| Compound | Symmetry | Case | Theory | Average outward breathing displacement of the defect's nearest neighbours [angstrom] | Maximum atomic displacement in the host lattice [angstrom] |
|---|---|---|---|---|---|
| ordered W0.25Mo0.75N | P-6m2, hexagonal | Vac(N)× defect (next to 3 Mo and 3 W), 32-atom supercell | DFT-PBE | -0.017 | 0.034 |